Simulation summary

Al5P2As2Sb (space group I-4m2) was studied in MACE-MPA-0 (machine-learned potential) (remark: without LO-TO splitting), where its highest zone-center phonon frequency equals 395 cm⁻¹.
YScAl2O6 (space group I-42m, no. 121) was studied in r2SCAN meta-GGA (remark: without LO-TO splitting), where its highest zone-center phonon frequency equals 826 cm⁻¹.
SnPtS4 (space group P2/m) (+2% biaxial strain in the (100) plane) was studied in HSE06@PBE, where its calculated band gap equals 1.0 eV.
Measurements on MgO (Fm-3m) find a band gap of 7.77 eV (rocksalt, 300 K). Within DFT-LDA, MgO (space group Fm-3m, no. 225) is found to have a calculated smallest direct gap of 5.035 eV.
When unstrained SrTiO3 (cubic perovskite, Pm-3m) is measured, the smallest direct gap is 3.75 eV. Within GW (G0W0@PBE), cubic SrTiO3 (on the lattice of CaTiO3) is found to have a calculated smallest direct gap of 3.684 eV.
In5Al2NAs6 (space group Imm2, no. 44) was studied in PET-OMAD-S+D3(BJ) (machine-learned potential) (remark: without LO-TO splitting), where its highest zone-center phonon frequency equals 401 cm⁻¹.
Within r2SCAN+rVV10, a sheet of NbW2S6 (+2% biaxial strain in its plane) is found to have a density of states within about 0.2 eV of the Fermi level of 0.270 states/eV per atom.
As measured, unstrained ZrSi (B27, Pnma) has a band gap of 0 eV (metallic, no gap). ZrSi (space group Pnma, no. 62) (on the lattice of TiSi) was studied in DFT (PBE), where its calculated band gap equals 0.0 eV.
Within optB88-vdW, CoAuCu (space group P3m1, no. 156) is found to have a net magnetic moment of 0.0 μB per atom.
CdZnTe2 (space group P3m1, no. 156) was studied in MACE-MPA-0 (machine-learned potential), where its formation energy equals -0.5 eV per atom.
In2GaP3 (space group Cm, no. 8) (-1% biaxial strain in the (001) plane) was studied in DFT-LDA, where its mean electron effective mass equals 0.07 electron masses.
Ni3PdIn2 (space group I4mm, no. 107) was studied in SevenNet-0 (machine-learned potential), where its shear modulus (Hill average) equals 15.84 GPa, its Young's modulus (Hill average) equals 45.40 GPa, its elastic constant C11 equals 134.3 GPa, its elastic constant C12 equals 92.93 GPa, its elastic constant C13 equals 102.0 GPa and its elastic constant C33 equals 159.8 GPa.
CdSnSi2O6 (space group C2/c, no. 15) was studied in r2SCAN meta-GGA, where its volume equals 13 Å³ per atom.
Within PBE+D4, CdHg2Te3 (space group C2, no. 5) is found to have a hole mass (harmonic mean over directions) of 0.540 m_e.
Within EAM (force field), PdPtNi6 (space group P4/mmm) (remark: without LO-TO splitting) is found to have a highest zone-center phonon frequency of 285 cm⁻¹.
Within DFT-LDA, Ga4Sb3As (space group P-43m, no. 215) (+2% uniaxial strain along [001], other dimensions held) is found to have a density of states within about 0.2 eV of the Fermi level of 0.025 states/eV per atom, an energy relative to the unstrained cell of 2.976 meV/atom and a uniaxial stress, positive in tension of 1.798 GPa.
Within SevenNet-l3i5 (machine-learned potential), Mg14SiSb (space group Amm2, no. 38) is found to have a formation energy of 0.0 eV per atom.
GaAl3N4 (space group Pm, no. 6) (+1.5% biaxial strain in the (001) plane) was studied in DFT (PBEsol), where its volume equals 11 Å³ per atom.
Within revPBE, Pd2Ge (space group P63/mmc, no. 194) (at 12 GPa) is found to have a volume of 15 Å³ per atom.
SnGeO4 (space group R-3m, no. 166) was studied in r2SCAN meta-GGA, where its density equals 2.878 g/cm³, its mean distance to the nearest neighbour equals 1.768 Å, its lattice constant a equals 5.929 Å, its lattice constant c equals 29.03 Å and its mean distance from the Ge site to its 4 nearest neighbours equals 1.721 Å.
Within PW91, Ni (space group I4/mmm, no. 139) (remark: doubtful) is found to have a density of states within about 0.4 eV of the Fermi level of 2.134 states/eV per atom.
Y2SnSiO7 (space group Cm) was studied in DFT (PBEsol), where its volume equals 14 Å³ per atom.
GaAlP2 (space group R3m, no. 160) (at 6 GPa) was studied in DFT (PBEsol), where its hole mass (harmonic mean over directions) equals 0.279 m_e.
Cr2AlVSe6 (space group R3, no. 146) (on the lattice of Cr2AlNbSe6) was studied in rSCAN, where its largest spin moment on one atom equals 3.143 μB.
FeNbO4 (space group Cmmm, no. 65) was studied in PET-OMat-S (machine-learned potential) (remark: not the ground state), where its shear modulus (Hill average) equals 78.10 GPa, its Young's modulus (Hill average) equals 205.3 GPa, its Poisson's ratio (Hill average) equals 0.314, its longitudinal speed of sound in a polycrystal equals 7.547 km/s, its transverse speed of sound in a polycrystal equals 3.927 km/s and its elastic Debye temperature equals 577.5 K.
A sheet of Sb2SeTe2 was studied in PBE0@PBE, where its electron affinity equals 3.8 eV.
Within DFT (PBEsol), KHg (space group P-1) (+3% biaxial strain in the (001) plane, other dimensions held) is found to have a density of states within about 0.2 eV of the Fermi level of 0.469 states/eV per atom, an energy relative to the unstrained cell of 4.818 meV/atom and a mean in-plane stress, positive in tension of 0.665 GPa.
A 2D form of WS2 was studied in HSE06@PBE, where its electron affinity equals 3.4 eV.
LaFeAl2O6 (space group I-42m, no. 121) was studied in PET-OMat-S (machine-learned potential) (remark: not the ground state), where its lowest optical phonon at the zone centre (negative if imaginary) equals -219.8 cm⁻¹.
Pb2GeSiO8 (space group Cmm2, no. 35) (+1.5% biaxial strain in the (010) plane) was studied in DFT (PBEsol), where its longest distance from Ge to its first shell of neighbours equals 2.019 Å and its strain normal to the (010) plane equals -0.578 %.
Within PBE+D3(BJ), Mo3ReS4Se4 (space group P3m1) (-1.5% biaxial strain in the (0001) plane) is found to have a net magnetic moment of 0.0 μB per atom.
Within DFT (PBE), TaNbC (space group P3m1) (+3% uniaxial strain along [0001]) is found to have a volume of 14 Å³ per atom.